Computed values

- H-terminated Si0.5Ge0.5(100)-(2×1) (one H per dimer atom), reaction Ge-H* + MoO2Cl2 → Ge-MoO2Cl* + HCl, 1.22 nm² of surface per supercell: optB88-vdW//r2SCAN+rVV10 (remark: not checked against measurements; one random arrangement of the alloy) reaction energy from the separated reactants to the adsorbed products -0.02 eV, reaction energy from the separated reactants to the separated products 0.32 eV, reaction energy for desorption of the gaseous product 0.34 eV
- monoclinic HfO2(-111) hydroxylated to 2.3 OH/nm² at terminal sites and 2.3 OH/nm² at bridging sites, reaction O-H* + MoCl5 → O-MoCl4* + HCl (with that O pulled off the surface), 1.31 nm² of surface per supercell: rev-vdW-DF2//r2SCAN+rVV10 (remark: not checked against measurements; other bonds change too) reaction energy from the separated reactants to the adsorbed products -2.76 eV, reaction energy from the separated reactants to the separated products -2.37 eV, reaction energy for desorption of the gaseous product 0.39 eV
- amorphous Al2O3 with an OH density of 7.2 per nm², holding the product of O-H* + MoO2Br2 → O-MoO2Br* + HBr, H2 adsorbed, 1.11 nm² of surface per supercell: transition-state theory on ωB97M-V//r2SCAN+rVV10 (remark: not checked against measurements; one patch of a glass that a learned potential made; the slab has a lower form) Arrhenius activation energy Ea,des for desorption of the intact molecule, T = 250 °C 0.04 eV, 150 °C rate constant for desorption as the intact molecule, as log10(k/s⁻¹) 12.7, 250 °C rate constant for desorption as the intact molecule, as log10(k/s⁻¹) 12.8, 350 °C rate constant for desorption as the intact molecule, as log10(k/s⁻¹) 12.9, 450 °C rate constant for desorption as the intact molecule, as log10(k/s⁻¹) 12.9
- pristine W(110), reaction Hf(NMe2)4 → C8H23HfN4* + H* (by C-H scission; Hf(NMe2)4 = tetrakis(dimethylamido)hafnium) at a full inhibitor layer of pinacolborane (bound by HBpin → BC6H12O2* + ½ H2; 2.7 per nm²), less one molecule per cell,, 1.48 nm² of surface per supercell: rev-vdW-DF2//r2SCAN+rVV10 (remark: not checked against measurements; other bonds change too) reaction energy from the separated reactants to the adsorbed products -1.56 eV
- (2×1)-O/Mo(110) with 1/2 ML of O at 3-fold sites, reaction Ru(tmm)(CO)3 → C7H5O3Ru* + H* (by C-H scission, on the surface's metal atoms; Ru(tmm)(CO)3 = tricarbonyl(trimethylenemethane)ruthenium), 1.12 nm² of surface per supercell: RPBE//r2SCAN+rVV10 (remark: not checked against measurements) reaction energy from the separated reactants to the adsorbed products 1.20 eV
- amorphous WO3 with 4.1 OH per nm² (a model of tungsten's native oxide), carrying the product of O-H* + MoO2Br2 → O-MoO2Br* + HBr, reaction MoO2Br* + H2 → MoHOBr(OH)*, 1.46 nm² cell: rev-vdW-DF2//r2SCAN+rVV10 (remark: not checked against measurements; one patch of a glass that a learned potential made) ETS − EIS, with the adsorbed state as initial state (IS) 1.48 eV, ΔETS (vs. separated reactants) 1.37 eV, reaction energy from the separated reactants to the adsorbed products 0.33 eV
- Si(100)-(2×1), with one NH2 and one H on each dimer, and every NH2 on the same side of the row, reaction Si-H* + Ru(dmbd)(CO)3 → Si-Ru(CO)3(dmbd·H)* (Ru(dmbd)(CO)3 = tricarbonyl(2,3-dimethylbutadiene)ruthenium), 1.18 nm² cell, gas at 10 Pa: transition-state theory on HSE06-D3(BJ)//r2SCAN+rVV10 (remark: r2SCAN+rVV10 missed its lab check on sticking probabilities; the saddle may be that of another motion; with estimated vibrations) log10 of the forward rate constant from the adsorbed state (s⁻¹) at 250 °C -1.9
- clean (100)-oriented TiN surface, bis(ethylcyclopentadienyl)ruthenium adsorbed on a full inhibitor layer of diethyl sulfide (bound by Et2S → C2H5S* + C2H5*; 2.2 per nm²), less one molecule per cell,, cell footprint 1.78 nm², gas pressure set to 10 Pa: transition-state theory on optB88-vdW//r2SCAN+rVV10 (remark: not checked against measurements; with estimated vibrations) log10 of the equilibrium fractional coverage of the molecular (non-dissociated) precursor state at 250 °C, ignoring its reactions -2.3
- disordered RuO2 layer on Ru(0001), with 3.8 OH per nm² (a model of ruthenium's native oxide), reaction [C4H9S]* + MoCl5 → Cl* + [C4H9S]MoCl4 at a full inhibitor layer of butanethiol (bound by BuSH + OH* → C4H9S* + H2O; 3.8 per nm²), less one molecule per cell,, 1.57 nm² cell: r2SCAN+rVV10 (remark: not checked against measurements; from a constrained structure, not a true saddle; its electronic state is in doubt; one patch of a glass that a learned potential made; the reference layer relaxed to a lower form) ΔETS (vs. separated reactants) -0.89 eV
- pristine Cu(111), reaction Ru(C6H6)(chd) → C12H13Ru* + H* (by C-H scission; Ru(C6H6)(chd) = (benzene)(1,3-cyclohexadiene)ruthenium) at a full inhibitor layer of aniline (bound by aniline → C6H6N* + ½ H2; 5.4 per nm²), 1.48 nm² of surface per supercell: rev-vdW-DF2//r2SCAN+rVV10 (remark: not checked against measurements; a surface atom is drawn up, over an unknown barrier; from a constrained structure, not a true saddle) ΔETS (vs. separated reactants) 2.82 eV, ETS − EIS, with the adsorbed state as initial state (IS) 3.24 eV, shift of the transition-state energy by the inhibitor, inhibited less uninhibited surface, each at its best site 2.51 eV
- Ru(0001) at full monolayer H* coverage on fcc sites, reaction Hf(NEtMe)4 → C12H31HfN4* + H* (by C-H scission; Hf(NEtMe)4 = tetrakis(ethylmethylamido)hafnium), 1.01 nm² of surface per supercell: r2SCAN+rVV10 (remark: crowded by its periodic images) Bader partial charge on the reacting Ru atom in the transition-state structure 0.19 e, Bader partial charge on the reacting C atom in the transition-state structure 0.69 e, Bader partial charge on the reacting H atom in the transition-state structure -0.12 e
- wurtzite CoO(0001) with 5.7 bridging OH per nm² (a model of cobalt's native oxide), reaction O-H* + HfCl4 → O-HfCl3* + HCl at a full inhibitor layer of 3-hexyne (bound by hexyne + H* → C6H11*; 2.8 per nm²), less one molecule per cell,, 1.40 nm² cell: HSE06-D3(BJ)//r2SCAN+rVV10 (remark: not checked against measurements) reaction energy from the separated reactants to the separated products -2.01 eV
- amorphous MoO3 with 4.1 OH per nm² (a model of molybdenum's native oxide), carrying the product of O-H* + Ru(tmm)(CO)3 → O-Ru(CO)3(tmm·H)*, reaction Ru(CO)3(tmm·H)* + H2 → RuH(CO)3(tmm·H)* + H* (with that H on an atom that held the fragment), cell footprint 1.46 nm², gas pressure set to 10 Pa: transition-state theory on HSE06-D3(BJ)//r2SCAN+rVV10 (remark: not checked against measurements; a lower path may exist; its electronic state is in doubt; one patch of a glass that a learned potential made; the path was followed in a higher electronic state; the product can fall back, so it assumes a further step that takes 1 s; with estimated vibrations) log10 of the site-normalised net rate (s⁻¹) at 150 °C, parallel reactions not considered -16.9, log10 of the site-normalised net rate (s⁻¹) at 250 °C, parallel reactions not considered -15.6, log10 of the site-normalised net rate (s⁻¹) at 350 °C, parallel reactions not considered -14.9, log10 of the site-normalised net rate (s⁻¹) at 450 °C, parallel reactions not considered -14.4
- amorphous SiO2 with 4.1×10¹⁴ OH/cm², reaction C2F3O2* + H2 → CF3COOH + H* at a full inhibitor layer of CF3COOH (bound by CF3COOH + OH* → C2O2F3* + H2O; 3.4 per nm²), cell footprint 1.45 nm², gas pressure set to 10 Pa: transition-state theory on optB88-vdW//r2SCAN+rVV10 (remark: r2SCAN+rVV10 missed its lab check on layers' densities and losses; one patch of a glass that a learned potential made; the slab has a lower form) Arrhenius activation energy for reaction from the adsorbed state (250 °C) 1.97 eV, log10 of the forward rate constant from the adsorbed state (s⁻¹) at 250 °C -9.4, decadic logarithm of the reverse reaction rate constant, k in s⁻¹, at 250 °C 0.9, Arrhenius activation energy for product desorption into the gas phase at 250 °C 0.42 eV, 250 °C desorption rate constant of the gaseous product, as log10(k/s⁻¹) 13.0, log10 of the reaction probability at 250 °C -21.3
- rutile SnO2(110) terminated by 4.7 terminal and 4.7 bridging OH groups per nm², reaction O-[C3H9Si]* + HfCl4 → O-HfCl3* + [C3H9Si]Cl at a full inhibitor layer of (dimethylamino)trimethylsilane (bound by SiMe3(NMe2) + H* → SiC3H9* + C2H7N; 2.3 per nm²), cell footprint 1.29 nm², gas pressure set to 10 Pa: transition-state theory on optB88-vdW//r2SCAN+rVV10 (remark: not checked against measurements; from a constrained structure, not a true saddle; sensitive to the slab's thickness; the top may be a constrained point on the way into the layer; with estimated vibrations) log10 of the site-normalised net rate (s⁻¹) at 150 °C, parallel reactions not considered -12.8, log10 of the site-normalised net rate (s⁻¹) at 250 °C, parallel reactions not considered -10.6, log10 of the site-normalised net rate (s⁻¹) at 350 °C, parallel reactions not considered -9.0
- bare β-Mo2N(001), reaction Hf(NMe2)4 → C8H23HfN4* + H* (by C-H scission, on the surface's metal atoms; Hf(NMe2)4 = tetrakis(dimethylamido)hafnium), 1.44 nm² of surface per supercell: rev-vdW-DF2//r2SCAN+rVV10 (remark: not checked against measurements; its electronic state is in doubt; r2SCAN+rVV10's magnetism here may be an artefact; the slab has a lower form) reaction energy from the separated reactants to the adsorbed products -3.72 eV
- clean (110)-oriented NiAl surface, MoO2Cl2 adsorbed on a full inhibitor layer of butanethiol (bound by BuSH → C4H9S* + ½ H2; 6.5 per nm²), 0.92 nm² of surface per supercell: transition-state theory on rev-vdW-DF2//r2SCAN+rVV10 (remark: not checked against measurements; with estimated vibrations) 250 °C rate constant for desorption as the intact molecule, as log10(k/s⁻¹) 12.5
- clean CoSi2(111) terminated by a Si-Co-Si trilayer, reaction [C6H5N]H* + MoO2Cl2 → [C6H5N]MoOCl2(OH)* at a full inhibitor layer of aniline (bound by aniline → C6H6N* + H*; 3.6 per nm²), cell footprint 1.10 nm², gas pressure set to 10 Pa: transition-state theory on r2SCAN+rVV10 (remark: not checked against measurements; an unconfirmed saddle; with estimated vibrations) log10 of the attempt frequency for reaction from the adsorbed state in s⁻¹ at 400 °C 10.4, log10 of the forward rate constant from the adsorbed state (s⁻¹) at 400 °C 2.8
- β-Si3N4(0001) (surface groups per nm²: 6.0 Si-H, 6.0 NH), reaction N-H* + RuCp2 → N-Ru(C5H5)* + CpH (RuCp2 = bis(cyclopentadienyl)ruthenium), 1.50 nm² of surface per supercell: r2SCAN+rVV10 (remark: not checked against measurements; other bonds change too) reaction energy from the separated reactants to the separated products 1.66 eV
- pristine Ir(111), (cyclopentadienyl)tris(dimethylamido)hafnium adsorbed, 1.02 nm² of surface per supercell: r2SCAN+rVV10 (remark: crowded by its periodic images; the adsorbed molecule has a nearly broken bond) shift in the slab cell's dipole moment caused by adsorption (positive end towards vacuum counted as positive) 1.14 e Å, ΔΦ -2.04 eV, adsorption-energy ZPE correction 0.04 eV, harmonic entropy change of adsorption, ΔS_ads(250 °C, 1 bar) -282 J/(mol K)